{"formula": "orthorhombic intermetallic Co7Ni3", "sg": "#38", "case": "Vac_Ni^{0}", "xc": "r2SCAN", "change in net spin moment caused by a single vacancy [μB]": -0.30}
{"formula": "triclinic bismuth gallium iridium oxide (Bi3Ga2IrO9)", "sg": "#2", "xc": "HSE06+D3", "magnetic moment [μB per atom]": 0.0}
{"formula": "Sr3Sc4O9", "sg": "R3", "case": "(10-17) surface", "xc": "r2SCAN", "E_surf [J m-2]": 1.2}
{"formula": "cubic cadmium scandium telluride (CdSc2Te4)", "sg": "#227", "xc": "HSE06", "computed smallest direct gap [eV]": 0.52}